PBEsol on HSE06 geometries predicts that the F-P pair ($\mathrm{F_{O}}$–$\mathrm{P_{Si}}$) in sinoite (disilicon dinitride oxide) (charge -1, spin 1/2, about C1 symmetry, nucleus: Si with 1 O at 1.62 Å, 3 N at 1.71 to 1.74 Å and 1 P at 2.49 Å, 2.49 Å from the atom with the most spin) (remark: this charge is never the stable one; the isotropic part lacks core polarization) has a ²⁹Si isotropic hyperfine coupling constant of -3.38 MHz and a b(²⁹Si) (A∥ = a + 2b) of -7.08 MHz.